Simulation summary

formula; symmetry; case; functional; result
Li3LaBi2; P-3m1; -; HSE06 hybrid DFT; wavenumber of the lowest-lying optical phonon at the Brillouin zone centre (negative if imaginary) 63.82 1/cm
barium platinum telluride BaPtTe; #109; -; r2SCAN meta-GGA; wavenumber of the lowest-lying optical phonon at the Brillouin zone centre (negative if imaginary) 38.08 1/cm
zirconium nitride ZrN; #189; (0001) biaxial strain, ε∥ = +2.4%, ε⊥ = 0; PET-OMAD-S (machine-learned potential); wavenumber of the lowest-lying optical phonon at the Brillouin zone centre (negative if imaginary) 142.1 1/cm
zinc gallium telluride ZnGa₂Te₄; #111; -; MACE-MPA-0 (machine-learned potential); wavenumber of the lowest-lying optical phonon at the Brillouin zone centre (negative if imaginary) 51.90 1/cm
Al₃Ga₄P₃Sb₄; #160; -; DFT (PBEsol); wavenumber of the lowest-lying optical phonon at the Brillouin zone centre (negative if imaginary) 30.31 1/cm
GeHgSb₂; #166; constrained to the InGeSb₂ lattice; PET-OMat-S (machine-learned potential); wavenumber of the lowest-lying optical phonon at the Brillouin zone centre (negative if imaginary) 53.59 1/cm
N; #20; at 3 GPa; optB88-vdW; wavenumber of the lowest-lying optical phonon at the Brillouin zone centre (negative if imaginary) 60.38 1/cm
SSe₂TeZn₄; #160; -; r2SCAN meta-GGA; wavenumber of the lowest-lying optical phonon at the Brillouin zone centre (negative if imaginary) 39.20 1/cm
Ga2AlP2As; Imm2; -; DFT (PBEsol); "wavenumber of the lowest-lying optical phonon at the Brillouin zone centre (negative if imaginary) 93.25 1/cm; κl,avg (300 K) 36.32 W/mK; directionally averaged lattice thermal conductivity at room temperature without isotope scattering 37.13 W/mK"
GeSiSn₂; #156; -; DFT-LDA; wavenumber of the lowest-lying optical phonon at the Brillouin zone centre (negative if imaginary) 34.14 1/cm
RhCu5; Cmmm; +3.6% shear strain between [100] and [001]; PET-MAD-S 1.6 (machine-learned potential); wavenumber of the lowest-lying optical phonon at the Brillouin zone centre (negative if imaginary) 135.3 1/cm
lithium scandium arsenide Li₃ScAs₂; #164; constrained to the Li₃GdAs₂ lattice; PET-OMat-S (machine-learned potential); wavenumber of the lowest-lying optical phonon at the Brillouin zone centre (negative if imaginary) 95.79 1/cm
gold aluminum selenide AuAlSe₂; #122; -; r2SCAN meta-GGA; wavenumber of the lowest-lying optical phonon at the Brillouin zone centre (negative if imaginary) -28.87 1/cm
Ga₃Sb₃Se₂Te₄; #2; -; SOGGA; wavenumber of the lowest-lying optical phonon at the Brillouin zone centre (negative if imaginary) 32.88 1/cm
AgSbTe; #15; -; DFT (PBEsol); wavenumber of the lowest-lying optical phonon at the Brillouin zone centre (negative if imaginary) 32.96 1/cm
AgAl₃As₂Te₂; #115; -0.8% equibiaxial strain in (100); DFT (PBEsol); wavenumber of the lowest-lying optical phonon at the Brillouin zone centre (negative if imaginary) 29.65 1/cm